DFT results

We ran r2SCAN+rVV10 on ordered RuSe₀.₅S₁.₅ (space group #4) and found that its density ρ is 6.75 g/cm³, its energy relative to competing phases is 25 meV atom⁻¹ and its cohesive energy Ec is 4.89 eV atom⁻¹. We ran r2SCAN meta-GGA on Zn2SbI (space group I-42d) and found that its density ρ is 5.08 g/cm³, its energy relative to competing phases is 20 meV atom⁻¹ and its cohesive energy Ec is 1.97 eV atom⁻¹. When zinc-blende cadmium(II) sulfide is calculated with r2SCAN+rVV10, the density ρ is 4.79 g/cm³, the energy relative to competing phases is -393 meV atom⁻¹ and the cohesive energy Ec is 2.99 eV atom⁻¹. Experimentally, CdS (F-43m) has a density of 4.82 g/cm³ (cubic). Experimentally, CdS (phase not stated) has a cohesive energy of 128 kcal/mol (atomization energy per formula unit). When Sc3TaRu4 (space group Im-3m) is calculated with r2SCAN meta-GGA, the density ρ is 9.35 g/cm³, the energy relative to competing phases is 9 meV atom⁻¹, the cohesive energy Ec is 6.30 eV atom⁻¹ and the N(EF) is 0.38 per eV per atom. When Sc₅Si₆ (scandium silicide) (space group #65) is calculated with r2SCAN meta-GGA, the density ρ is 3.34 g/cm³, the energy relative to competing phases is 29 meV atom⁻¹, the cohesive energy Ec is 5.14 eV atom⁻¹ and the N(EF) is 0.37 per eV per atom. We ran DFT (PBEsol) on intermetallic Y₂MgGa₂ (space group #127) and found that its density ρ is 5.02 g/cm³, its energy relative to competing phases is 6 meV atom⁻¹ and its N(EF) is 0.67 per eV per atom. When Sr₄ZrO₆ (strontium zirconium oxide) (space group #167) is calculated with r2SCAN meta-GGA, the density ρ is 5.15 g/cm³, the energy relative to competing phases is 66 meV atom⁻¹ and the cohesive energy Ec is 5.91 eV atom⁻¹. When SrGa2Se2S2 (space group Cccm) is calculated with r2SCAN+rVV10, the density ρ is 4.25 g/cm³, the energy relative to competing phases is 13 meV atom⁻¹ and the cohesive energy Ec is 4.07 eV atom⁻¹. We ran r2SCAN+U on Ruddlesden-Popper Sr₃Fe₂O₆ (space group #139) and found that its density ρ is 5.14 g/cm³ and its energy relative to competing phases is -19 meV atom⁻¹. We ran HSE06 hybrid DFT on TbSbO₄ (space group #2) and found that its density ρ is 7.60 g/cm³ and its energy relative to competing phases is -72 meV atom⁻¹. When intermetallic ScCu₃Al₂ (space group #164) is calculated with r2SCAN meta-GGA, the density ρ is 5.56 g/cm³, the energy relative to competing phases is 80 meV atom⁻¹, the cohesive energy Ec is 4.14 eV atom⁻¹ and the N(EF) is 0.38 per eV per atom. When Y₅AsS₄ (space group #71) is calculated with r2SCAN meta-GGA, the density ρ is 4.93 g/cm³, the energy relative to competing phases is 3 meV atom⁻¹, the cohesive energy Ec is 5.71 eV atom⁻¹ and the N(EF) is 0.42 per eV per atom. When Ag3SbO4 (space group P41) is calculated with r2SCAN meta-GGA, the density ρ is 7.58 g/cm³, the energy relative to competing phases is 4 meV atom⁻¹ and the cohesive energy Ec is 3.59 eV atom⁻¹. We ran r2SCAN+rVV10 on pyroxene-type BiGaO₃ and found that its density ρ is 7.93 g/cm³, its energy relative to competing phases is 16 meV atom⁻¹ and its cohesive energy Ec is 4.57 eV atom⁻¹. When Gd(CN₂)Cl (space group #11) is calculated with r2SCAN meta-GGA, the density ρ is 5.29 g/cm³, the energy relative to competing phases is -17 meV atom⁻¹ and the cohesive energy Ec is 5.87 eV atom⁻¹. When RuZn3 (space group I4/mmm) is calculated with r2SCAN meta-GGA, the density ρ is 9.11 g/cm³, the energy relative to competing phases is -30 meV atom⁻¹, the cohesive energy Ec is 2.84 eV atom⁻¹ and the N(EF) is 0.20 per eV per atom.